DFT results

* WC-type MoN(112̄0) surface [P6̄m2, no. 187], 7.1 Å film: PBEsol electronic density of states near the Fermi level (within about 0.2 eV) 0.660 states/eV per atom
* L12 AlFe3 [Pm-3m], (111) surface, 10.4 Å film: PBE electronic density of states near the Fermi level (within about 0.2 eV) 0.950 states/eV per atom, spin polarization near EF -20.52 %, largest on-site spin moment 2.293 μ_B